When Ta2Co2NiSi (Cmcm) is calculated with r2SCAN, the largest atom-resolved magnetic moment is 0.19 Bohr magnetons, the saturation magnetization is 0.12 T, the abs((N_↑ − N_↓)/(N_↑ + N_↓)) at EF is 11 % and the energy advantage of parallel spin alignment over the best alternative arrangement is 1 meV per magnetic atom.
We ran r2SCAN+rVV10 on LiVO2F (Cc) and found that its largest atom-resolved magnetic moment is 0.79 Bohr magnetons, its saturation magnetization is 0.25 T, its abs((N_↑ − N_↓)/(N_↑ + N_↓)) at EF is 100 % and its energy advantage of parallel spin alignment over the best alternative arrangement is 15 meV per magnetic atom.
When Co3InSn2 (P6/mmm) is calculated with r2SCAN, the largest atom-resolved magnetic moment is 1.20 Bohr magnetons, the saturation magnetization is 0.00 T, the abs((N_↑ − N_↓)/(N_↑ + N_↓)) at EF is 0.0 % and the energy advantage of parallel spin alignment over the best alternative arrangement is -55.2 meV per magnetic atom.
We ran r2SCAN on MgTi6N3 (R-3m) and found that its largest atom-resolved magnetic moment is 0.12 Bohr magnetons, its saturation magnetization is 0.10 T, its abs((N_↑ − N_↓)/(N_↑ + N_↓)) at EF is 29 % and its energy advantage of parallel spin alignment over the best alternative arrangement is 4 meV per magnetic atom.
We ran PBE on U3N2Se2 (R-3m) and found that its largest atom-resolved magnetic moment is 2.27 Bohr magnetons, its saturation magnetization is 0.05 T, its abs((N_↑ − N_↓)/(N_↑ + N_↓)) at EF is 24 % and its energy advantage of parallel spin alignment over the best alternative arrangement is -10 meV per magnetic atom.
When Li2Co3MnO8 (R-3m) is calculated with r2SCAN+U, the largest atom-resolved magnetic moment is 2.64 Bohr magnetons, the saturation magnetization is 0.00 T and the energy advantage of parallel spin alignment over the best alternative arrangement is -2 meV per magnetic atom.
We ran r2SCAN+rVV10 on Mn3Rh3S8 (R-3m) and found that its largest atom-resolved magnetic moment is 3.99 Bohr magnetons and its abs((N_↑ − N_↓)/(N_↑ + N_↓)) at EF is 100 %.
We ran r2SCAN+U on CsVF3 (P63/mmc) and found that its largest atom-resolved magnetic moment is 2.21 Bohr magnetons, its saturation magnetization is 0.00 T and its energy advantage of parallel spin alignment over the best alternative arrangement is -120 meV per magnetic atom.